Simulation summary

Within HSE06@PBE, a sheet of CdI₂ (+3% biaxial strain in its plane) is found to have an IP of 7.06 eV. Within PBEsol, a sheet of AsIn₂SbSe₃Te₃ is found to have an IP of 5.42 eV. A sheet of IIn (+0.8% biaxial strain in its plane) was studied in PBEsol, where its IP equals 4.76 eV. Within AM05, a sheet of Se₂W is found to have an IP of 5.26 eV. Within revPBE, a sheet of S₂Ti is found to have an IP of 5.79 eV. Within PBE, a sheet of Br₄CuGa (+4% biaxial strain in its plane) is found to have an IP of 5.34 eV. A sheet of Sb2Te3 was studied in r²SCAN, where its IP equals 5.07 eV. A sheet of Bi₄GeSnTe₈ (+1% uniaxial strain in its plane, at right angles to a shortest lattice vector) was studied in LDA (remark: doubtful: the k-points may have missed a band edge, or a crossing of bands), where its IP equals 5.36 eV. A sheet of GaInSe₂ (-0.75% biaxial strain in its plane) was studied in PBE (remark: doubtful), where its IP equals 5.96 eV. A sheet of BrINbO was studied in HSE06@PBE, where its IP equals 5.60 eV. Within PBE, a sheet of Br₂Cd (on the lattice of CdCl2) is found to have an IP of 7.06 eV. Within PBE+D3, a sheet of As₄S₃Se₃ (+1% biaxial strain in its plane) (remark: doubtful) is found to have an IP of 5.27 eV.